Computed values

Within PBEsol on HSE06 geometries, Ti_Hf in tetragonal HfSiO4 [#141] (charge -1, spin 1/2, about D2d symmetry, nucleus: O with 1 Si at 1.61 Å, 1 Hf at 2.08 Å and 1 Ti at 2.27 Å, 2.27 Å from the atom with the most spin, mean of 4 alike) is found to have an isotropic hyperfine interaction with the oxygen-17 nucleus of 1.97 MHz, an A_dip(¹⁷O) (A∥ = A_iso + 2A_dip) of -0.49 MHz, a nuclear quadrupole coupling constant of ¹⁷O of -2.57 MHz and a Voronoi spin population of the atom of -0.002 electrons. Within PBEsol on HSE06 geometries, the (La_Zr + N_O) complex in monoclinic ZrO2 [#14] (charge +3, spin 1/2, on the O site with 3 Zr at a mean 2.09 Å, about C1 symmetry, nucleus: O with 4 Zr at 2.11 to 2.29 Å, 2.56 Å from the atom with the most spin) is found to have an isotropic hyperfine interaction with the oxygen-17 nucleus of -9.13 MHz, an A_dip(¹⁷O) (A∥ = A_iso + 2A_dip) of -3.28 MHz, a nuclear quadrupole coupling constant of ¹⁷O of -0.86 MHz and a Voronoi spin population of the atom of 0.020 electrons. The (Lu_Hf + Sn_Hf) complex in m-HfO2 (charge 0, spin 1/2, about C1 symmetry, nucleus: O with 3 Hf at 2.15 to 2.21 Å and 1 O at 2.24 Å, with the most spin) was studied in PBEsol on HSE06 geometries, where its isotropic hyperfine interaction with the oxygen-17 nucleus equals -33.5 MHz, its A_dip(¹⁷O) (A∥ = A_iso + 2A_dip) equals -70.1 MHz, its nuclear quadrupole coupling constant of ¹⁷O equals -6.64 MHz and its Voronoi spin population of the atom equals 0.448 electrons. Within DD-PBE0 on HSE06 geometries, Ca on Ga's site next to a vacancy of O in beta-Ga2O3 [C2/m] (charge 0, spin 1/2, on the O site with 3 Ga at a mean 1.91 Å and the Ga site with 6 O at a mean 2.00 Å, about C1 symmetry, nucleus: O with 3 Ga at 1.85 to 1.97 Å, 1.85 Å from the atom with the most spin) (remark: this charge is never the stable one) is found to have an isotropic hyperfine interaction with the oxygen-17 nucleus of -60.1 MHz, an A_dip(¹⁷O) (A∥ = A_iso + 2A_dip) of -11.3 MHz, a nuclear quadrupole coupling constant of ¹⁷O of 6.55 MHz and a Voronoi spin population of the atom of 0.070 electrons. Within r²SCAN on HSE06 geometries, Ni_Ti in rutile (TiO2) (charge +2, spin 1, about Cs symmetry, nucleus: O with 1 Ni at 1.86 Å and 2 Ti at 2.20 to 2.22 Å, with the most spin, mean of 2 alike) (remark: a lower, rearranged state exists; the ground state is unsure; in a test radical the isotropic part was over 25% off the all-electron value) is found to have an isotropic hyperfine interaction with the oxygen-17 nucleus of -49.2 MHz and an A_dip(¹⁷O) (A∥ = A_iso + 2A_dip) of -59.0 MHz. S on O's site next to interstitial O in alpha-quartz SiO2 [P3221] (charge +1, spin 1/2, about C1 symmetry, nucleus: O with 1 S at 1.57 Å and 1 Si at 1.69 Å, 1.57 Å from the atom with the most spin) was studied in HSE06, where its isotropic hyperfine interaction with the oxygen-17 nucleus equals -22.9 MHz, its A_dip(¹⁷O) (A∥ = A_iso + 2A_dip) equals -38.8 MHz, its nuclear quadrupole coupling constant of ¹⁷O equals -8.37 MHz, its asymmetry parameter η equals 0.40, its Voronoi spin population of the atom equals 0.209 electrons and its atomic s spin population ρs (PAW sphere) equals 0.004 electrons. Within r²SCAN on HSE06 geometries, Y_Zr in ordered Hf0.5Zr0.5O2 [#7] (polar orthorhombic phase, Hf and Zr in alternate (001) planes, charge +1, spin 1, about C1 symmetry, nucleus: O with 2 Hf at 2.08 to 2.13 Å, 1 Zr at 2.20 Å and 1 Y at 3.04 Å, 4.61 Å from the atom with the most spin) (remark: a lower, rearranged state exists; in a test radical the isotropic part was over 25% off the all-electron value) is found to have an isotropic hyperfine interaction with the oxygen-17 nucleus of -5.52 MHz and an A_dip(¹⁷O) (A∥ = A_iso + 2A_dip) of -5.36 MHz. Re_Al in alpha-Al2O3 [#167] (charge +2, spin 1, about C1 symmetry, nucleus: O with 1 Re at 1.90 Å and 3 Al at 1.90 to 2.11 Å, 1.9 Å from the atom with the most spin) was studied in PBEsol on HSE06 geometries, where its isotropic hyperfine interaction with the oxygen-17 nucleus equals 0.51 MHz, its A_dip(¹⁷O) (A∥ = A_iso + 2A_dip) equals -6.20 MHz and its Voronoi spin population of the atom equals 0.105 electrons. Within r²SCAN on HSE06 geometries, the (Ga_Mg + v_Mg) complex in MgO (magnesium oxide) (charge +1, spin 1, about C2v symmetry, nucleus: O with 6 Mg at 2.08 to 2.14 Å, 2.95 Å from the atom with the most spin, mean of 4 alike) (remark: in a test radical the isotropic part was over 25% off the all-electron value) is found to have an isotropic hyperfine interaction with the oxygen-17 nucleus of -1.76 MHz and an A_dip(¹⁷O) (A∥ = A_iso + 2A_dip) of -2.87 MHz. The (Al_In + Ga_In) complex in bixbyite In2O3 [#206] (charge +1, spin 1/2, on the In site with 6 O at a mean 2.18 Å and the In site with 6 O at a mean 2.19 Å, about C1 symmetry, nucleus: O with 1 Al at 2.05 Å, 1 Ga at 2.06 Å and 2 In at 2.30 to 2.36 Å, 2.53 Å from the atom with the most spin) was studied in DD-PBE0 on HSE06 geometries, where its isotropic hyperfine interaction with the oxygen-17 nucleus equals -16.1 MHz, its A_dip(¹⁷O) (A∥ = A_iso + 2A_dip) equals -19.5 MHz, its nuclear quadrupole coupling constant of ¹⁷O equals 4.02 MHz and its Voronoi spin population of the atom equals 0.115 electrons.